Calculated properties

compound  symmetry  case  functional  remark  result
amorphous In-Ga oxide (In:Ga = 2:1)  -  O atom (bonded to 2 In and 2 Ga; 3.32 Å from the defect) at interstitial H (charge -1; as H on metal; nearest metals In at 1.9 Å, In at 2.3 Å, Ga at 3.0 Å, Ga at 3.1 Å and In at 3.2 Å)  HSE06 on r²SCAN geometries  such values missed their lab check; a learned potential made the glass; usually not the lowest form at this charge  quadrupole coupling C_Q of ¹⁷O -2.42 MHz
reaction Ru(tmm)(CO)3* → Ru(CH2C(CH)CH2)(CO)3* + H* on Al/Ru-terminated RuAl(110)  -  tmm: trimethylenemethane  RPBE//rev-vdW-DF2  this method puts whole depositions too far uphill; a pose with a barely broken bond is lower; a ligand is bound by another atom than usual  reaction energy (each species adsorbed separately) -0.95 eV
4H-SiC  P6_3mc, #186  Ir substitutional on C, 4H phase, Ir displaced from the quasi-cubic C site on relaxation, -1 charge state, without phonon-electron scattering, isotropic average  r²SCAN + T-matrix and Boltzmann transport  this method missed its lab check on dopants that give free carriers; the defect's scattering is probably a little low  threshold defect concentration (lowering the lattice thermal conductivity at 300 K by 10%) 8.7e+17 cm⁻³; threshold defect concentration (lowering the lattice thermal conductivity at 300 K by 50%) 2.3e+19 cm⁻³
Ni solute at the Σ5(210)[001] STGB in fcc Ag  -  solute on the Ag site 2.2 Å away from the interface plane, boundary area of 0.75 nm² per solute atom  r2SCAN meta-GGA  this method missed its lab check  segregation energy from a substitutional site in bulk Ag (negative if bound) -0.03 eV